DFT results

α-alumina, Si replacing Al, charge 0, spin 1/2, about C3 symmetry, nucleus: Al with 6 O at 1.92 Å, 2.81 Å from the atom with the most spin by DFT-HSE06 (remark: this charge is never the stable one; the isotropic part lacks core polarization) → principal ²⁷Al hyperfine value (smallest in size) -8.32 MHz, principal ²⁷Al hyperfine value (middle in size) -10.7 MHz, principal ²⁷Al hyperfine value (largest in size) -10.7 MHz
wurtzite AlN (space group P63mc), Al on N's site, charge +1, spin 3/2, about C3v symmetry, nucleus: Al with 4 N at 1.85 to 1.95 Å and 1 Al at 2.61 Å, 4.58 Å from the atom with the most spin, mean of 3 alike by DFT-HSE06 (remark: the isotropic part lacks core polarization) → principal ²⁷Al hyperfine value (smallest in size) 4.52 MHz, principal ²⁷Al hyperfine value (middle in size) 4.75 MHz, principal ²⁷Al hyperfine value (largest in size) 6.78 MHz